Within r²SCAN+rVV10, In2SnSe4 in P-42m, No. 111 is found to have a mean Bader charge (In) of 1.12 e, a mean Bader charge (Sn) of 0.92 e and a mean Bader charge (Se) of -0.79 e. V3RuRh6 in P21/m was studied in r²SCAN, where its mean Bader charge (V) equals 1.17 e, its mean Bader charge (Ru) equals -0.05 e and its mean Bader charge (Rh) equals -0.58 e. Within r²SCAN+rVV10, KTl2AcBr6 in P21/c, No. 14 is found to have a mean Bader charge (K) of 0.84 e, a mean Bader charge (Tl) of 0.70 e, a mean Bader charge (Ac) of 2.16 e and a mean Bader charge (Br) of -0.73 e. Within r²SCAN+rVV10, Y4RuSe2 in Cmcm is found to have a mean Bader charge (Y) of 1.49 e, a mean Bader charge (Ru) of -2.83 e and a mean Bader charge (Se) of -1.57 e. Within r²SCAN, TaRu2P in Cmcm is found to have a mean Bader charge (Ta) of 1.46 e, a mean Bader charge (Ru) of -0.41 e and a mean Bader charge (P) of -0.63 e. Within r²SCAN, HfNi2Zn in P63/mmc, No. 194 is found to have a mean Bader charge (Hf) of 1.66 e, a mean Bader charge (Ni) of -0.83 e and a mean Bader charge (Zn) of 0.00 e. Within r²SCAN, A15 Nb3Os in Pm-3n, No. 223 is found to have a mean Bader charge (Nb) of 0.73 e and a mean Bader charge (Os) of -2.18 e. Sc4Zn3Ge in R-3m, No. 166 was studied in r²SCAN, where its mean Bader charge (Sc) equals 1.42 e, its mean Bader charge (Zn) equals -1.25 e and its mean Bader charge (Ge) equals -1.92 e. cadmium phosphorus triselenide (Cd2P2Se6) in C2/m, No. 12 was studied in r²SCAN+rVV10, where its mean Bader charge (Cd) equals 0.86 e, its mean Bader charge (P) equals 0.42 e and its mean Bader charge (Se) equals -0.43 e. Within r²SCAN, Ag2AlSn in P4/mmm, No. 123 is found to have a mean Bader charge (Ag) of -0.55 e, a mean Bader charge (Al) of 1.05 e and a mean Bader charge (Sn) of 0.04 e. Within r²SCAN+rVV10, PdAu2Bi6 in P21/c is found to have a mean Bader charge (Pd) of -0.53 e, a mean Bader charge (Au) of -0.68 e and a mean Bader charge (Bi) of 0.31 e. PuZn3As3 in R-3 was studied in r²SCAN, where its mean Bader charge (Pu) equals 1.54 e, its mean Bader charge (Zn) equals 0.55 e and its mean Bader charge (As) equals -1.06 e.